Computed values

compound & symmetry & theory & calculated energy band gap [eV] \\
\hline
C16H12CoO6 & P2_1/c & r²SCAN+rVV10 & 1.39 \\
AmI2·2H2O & C2/c & HSE06 & 2.46 \\
PdCrS2 & P63/mmc & HSE06 & 0.00 \\
C16H10Cu3N7S3 & P1 & HSE06 & 2.42 \\
CaLa3Au2 & Pmc2_1 & r2SCAN & 0.00 \\
K2IrTa3O12 & R-3m & HSE06 & 0.00 \\
SrAu6Al3 & P1 & r2SCAN & 0.00 \\
Fe2MnSb & Fm-3m & HSE06 & 0.00 \\
Sr5Ir2Zn5 & C2/m & r2SCAN & 0.00 \\
FeAs2O6 & C2/m & GW (G₀W₀@r²SCAN) & 2.13 \\
Mn5Ti(PO4)6 & P1 & HSE06 & 1.92 \\
Cs3RbMo2S8 & P-3m1 & HSE06 & 2.60 \\
C14H16N2OPd & P-1 & r²SCAN+rVV10 & 2.04 \\
MgNiSn & F-43m & HSE06 & 0.00 \\
Y4InN2S & P-6m2 & r2SCAN & 0.00 \\
RbNaInCl3 & P2_1/m & HSE06 & 4.06 \\